Computed values

Na2CN2 (C2/m) by HSE06 -> calculated band gap 4.24 eV